First-principles data

Calculations on tetragonal LiBS$_{2}$ in I$\bar{4}$2d, No. 122 with DFT (r2SCAN) yield a volume of 14.8 Å³/atom. With DFT (r2SCAN), we obtain for orthorhombic CrFe$_{4}$ (100) in Fmmm, No. 69 a surface energy of 2.28 J/m2. Calculations on orthorhombic W$_{2}$Mo$_{3}$Si$_{3}$ in Ibam, No. 72 with DFT (r2SCAN) yield an elongation of the equilibrium shape of 1.05, a flatness of the equilibrium shape of 1.035, a mean surface energy of the equilibrium shape of 2.50 J/m², a formation energy of a 5 nm particle of -0.031 eV per atom and a sphericity of the equilibrium shape of 0.97. Calculations on MoB-type WB (001) with DFT (PBEsol) yield a work function of 4.71 eV. With r²SCAN+rVV10, we obtain for cubic Lu$_{2}$MgTe$_{4}$ in Fd$\bar{3}$m, No. 227 a magnetic moment of 0.00 μB/atom. Calculations on rocksalt ScN with r²SCANh yield a calculated band gap of 0.91 eV. As measured, it has a band gap of 0.9 eV. Calculations on MgHg2Se2S in Cmc21 with hybrid DFT (HSE06) yield a calculated band gap of 1.25 eV. Calculations on hexagonal YHf$_{2}$B$_{6}$ (11$\bar{2}$1) in P6/mmm, No. 191 with the study of adsorption in HSE06 (starting from r²SCAN's structures) yield an adsorption energy of H by HSE06 of -1.12 eV. With DFT (r2SCAN), we obtain for tetragonal PmCd$_{2}$Sn (113) in P4/mmm, No. 123 a work function of 3.46 eV. With r²SCAN, against HSE06's band edges, we obtain for tin replacing yttrium (Sn$_\text{Y}$) in monoclinic Ba$_{2}$Y$_{2}$O$_{5}$ in C2/m, No. 12 a defect's donor level, below the conduction-band bottom of 1.11 eV, a defect's acceptor level, above the valence-band top of 3.24 eV and a defect's deepest level, from the nearer band edge of 1.11 eV. Calculations on trigonal SrY$_{2}$Se$_{3}$ (10$\bar{1}$1) in P$\bar{3}$m1, No. 164 with DFT (r2SCAN) yield a work function of 2.98 eV. Calculations on monoclinic Pb$_{7}$MnZr$_{8}$O$_{24}$ in Pm, No. 6 with DFT (PBEsol) yield a volume of 13.8 Å³/atom. Calculations on natisite-type Na$_{2}$TiGeO$_{5}$ with hybrid DFT (HSE06) yield a calculated least direct gap of 5.56 eV, a density of 3.59 g/cm³ and an energy above competing phases of -19 meV/atom. Experimentally, Na2TiGeO5 (P4/nmm) has a density of 3.56 g/cm³ (single crystal, X-ray density, X-ray diffraction). Calculations on the (201) surface of ScNb3C4 in Cmmm (sites: 1) with RPA, on RPBE's structures yield an adsorption energy of H in the RPA of -0.13 eV, an adsorption energy of OH in the RPA of -0.05 eV and an adsorption energy of H less that of OH in the RPA of -0.08 eV. With OFR2, we obtain for cubic V$_{3}$Zn in Pm$\bar{3}$n, No. 223 a magnetic moment of 0.00 μB/atom. With DFT (r2SCAN), we obtain for orthorhombic Ho$_{2}$InSe in Cmcm, No. 63 a density of 8.58 g/cm³, an energy above competing phases of -1 meV/atom and a states at Fermi level of 0.42 per eV per atom. With DFT (r2SCAN), we obtain for a fluorine interstitial (F$_\text{i}$) in orthorhombic Pd$_{2}$Te in Pnma, No. 62 a volume that one added F atom takes up of 11.8 Å³ and a change of the cell's net moment with one F atom added of 0.00 μB. Calculations on tetragonal La$_{4}$ScN$_{4}$ in I4/m, No. 87 with DFT (r2SCAN) yield a bulk modulus of 84 GPa. With r²SCAN+rVV10, we obtain for trigonal PdPtBi$_{2}$ in P$\bar{3}$m1, No. 164 a magnetic moment of 0.00 μB/atom. Calculations on the (011) surface of LaBO3 in Pnma with DFT (r2SCAN) yield a surface energy of 0.95 J/m2. With r²SCAN+U, we obtain for orthorhombic Ca$_{2}$BiCrO$_{6}$ (010) in Cmc2$_{1}$, No. 36 (on: anion) an adsorption energy of CH3 on an anion of 0.41 eV. With HSE06 with spin-orbit coupling where it matters, averaged at 300 K, over all directions, we obtain for pyrite-type PtP$_{2}$ a mean hole mass in HSE06 of 0.23 mₑ. With DFT (r2SCAN), we obtain for the (100) surface of Mg4In2N in I41/amd a surface energy of 0.86 J/m2. With DFT (r2SCAN), we obtain for Li5Bi in R-3m a shear modulus of 17 GPa and a Young's modulus of 40 GPa. With an optimally tuned hybrid (PBE-based), we obtain for monoclinic Sr$_{2}$SiS$_{4}$ in P2$_{1}$/m, No. 11 a tuned share of exact exchange at short range of 35.2 % and a spread of the Wannier function that it's tuned on of 2.04 Å². Calculations on orthorhombic Mo$_{2}$IrB$_{2}$ (221) in Pnnm, No. 58 with DFT (r2SCAN) yield an adsorption energy of O by r2SCAN of -1.14 eV, an adsorption energy of N by r2SCAN of -1.24 eV and an adsorption energy of N less that of O by r2SCAN of -0.102 eV. With DFT (r2SCAN), we obtain for rhombohedral Sr$_{4}$SnO$_{6}$ in R$\bar{3}$c, No. 167 a magnetic moment of 0.00 μB/atom. Calculations on tetragonal Ti$_{4}$O$_{5}$ (001) in I4/m, No. 87 with DFT (r2SCAN) yield an adsorption energy of H by r2SCAN of -0.19 eV. Calculations on tetragonal Ag$_{2}$CdSiSe$_{4}$ in I$\bar{4}$2m, No. 121 with r²SCAN+rVV10 yield a calculated band gap of 0.78 eV. With r²SCAN+rVV10, we obtain for triclinic Y$_{6}$CrGe$_{2}$S$_{14}$ (001) in P1, No. 1 a semilocal electron affinity of 3.99 eV and a semilocal ionisation energy of 4.52 eV. Calculations on cubic Sr$_{2}$HoSbO$_{6}$ in Fm$\bar{3}$m, No. 225 with hybrid DFT (HSE06) (remark: 4f levels left out) yield a calculated band gap of 5.46 eV. With DFT (r2SCAN), we obtain for cubic Sc$_{26}$HfN$_{27}$ in Fm$\bar{3}$m, No. 225 (spin polarization neglected) a volume of 11.4 Å³/atom.